r2SCAN meta-GGA predicts that fluorine incorporated in place of oxygen in an amorphous Ga-Zn-O network (Ga-to-Zn ratio of 5 to 1) (at an O site originally bonded to Ga at 1.81 Å, Ga at 1.87 Å, Ga at 1.96 Å) (remark: a learned potential made the glass; not checked against measurements; one site in one model) has a Fermi level, counted upwards from the conduction band minimum, at which the ion takes two electrons and parts into a neutral O vacancy and a distant ion (charge +1) of 0.08 eV.

HSE06 hybrid DFT gives C on Ga's site with added H near the interface of Al2O3 on GaN(0001) (5.9 Å into the GaN from interface 1, the Ga face, (0001), of GaN against Al2O3) (remark: one site in one model; the passivant doesn't stay bonded at the defect; not checked against measurements) a H binding energy (positive if bound) relative to interstitial H 5.1 Å into GaN, Fermi level at the GaN VBM of 1.39 eV and an energy to release H into an interstitial site 5.1 Å into GaN, Fermi level mid-gap in GaN of 1.58 eV.

HSE06 hybrid DFT gives interstitial Be in zinc-blende GaP (F-43m) (in the lowest form on its migration path) (remark: not checked against measurements) an Ω$_{rel}$ for q = +2 with E$_F$ at the valence-band maximum of 9.4 Å3 and a relaxation volume for q = +2, E$_F$ at the CBM of 2.9 Å3.

harmonic transition-state theory on rev-vdW-DF2 gives the reaction RuCp2* → Ru(cyclo[CCHCHCHCH])(Cp)* + H* on Al-terminated RuAl(100) precovered with 16.1 H per nm² (1.61 nm² cell) (remark: this method missed its lab check on clean surfaces' barriers; the barrier may be too high, as the path starts above the reactants' lowest state; the barrier may be too low, as DFT didn't follow the whole path; any barrier to entering the layer is left out; may be too fast, as any rise to the separated fragments isn't counted) a log10 γ (reaction probability per gas-phase collision with the surface, no blocking by the layer, 300 °C) of 0.0.